Q: What does mBEEF give for Fe₂Pt₅Zn (space group I4/mmm, tetragonal) (spins ferromagnetic)?
A: The E_f is -0.4 eV atom⁻¹.

Q: What does r²SCAN give for Sn3ZnSe4 (space group R-3m)?
A: The E_f is -0.4 eV atom⁻¹.

Q: What does rev-vdW-DF2 give for WReSeTe₃ (space group P3m1, trigonal)?
A: The E_f is 0.0 eV atom⁻¹.

Q: What does GAM give for MnIr₄CuGa₂ (space group P4/mmm, tetragonal)?
A: The E_f is -0.4 eV atom⁻¹.

Q: What does GGA-PBEsol give for CuCo₂IO₆ (space group R3, rhombohedral)?
A: The E_f is -0.6 eV atom⁻¹.

Experiment gives CaH2 (Pnma) a formation enthalpy of -192.5 kJ/mol, or -0.665 eV/atom (298 K).
Task: estimate the r²SCAN+D3(BJ) result for CaH₂ (space group Fm3̄m, cubic).
Answer: E_f -0.7 eV atom⁻¹

Task: estimate the GGA-PBEsol result for ZnPtSn (space group F-43m).
Answer: E_f -0.5 eV atom⁻¹

Task: estimate the rVV10 result for CO2-III (space group Cmce).
Answer: E_f -1.4 eV atom⁻¹

Q: What does DFT-LDA give for KAsS₃ (space group Immm, orthorhombic)?
A: The E_f is -0.6 eV atom⁻¹.

Task: estimate the vdW-DF2 result for CoAsO₄ (space group P2/m, monoclinic).
Answer: E_f -1.0 eV atom⁻¹

Q: What does optPBE-vdW give for Pd₅RhCo₁₀ (space group C222, orthorhombic) (remark: doubtful: it includes the strain energy of another functional's geometry)?
A: The E_f is 0.1 eV atom⁻¹.

Q: What does r²SCAN+SOC give for Sc₄AuCu₂Zn (space group R3̄m, rhombohedral)?
A: The E_f is -0.5 eV atom⁻¹.

Task: estimate the WC result for Hf₃AuCu₂Zn₃ (space group P6̄2m, hexagonal) (remark: doubtful: it includes the strain energy of another functional's geometry).
Answer: E_f -0.3 eV atom⁻¹

Q: What does MACE-MPA-0 (machine-learned potential) give for WSbBi (space group C2/m) (remark: doubtful: it includes the strain energy of another functional's geometry)?
A: The E_f is 0.2 eV atom⁻¹.

Task: estimate the r²SCAN result for Na₄CdAs₂ (space group R3̄m, rhombohedral).
Answer: E_f -0.5 eV atom⁻¹

Q: What does DFT-LDA give for CsIF₆ (space group R3̄, rhombohedral)?
A: The E_f is -2.2 eV atom⁻¹.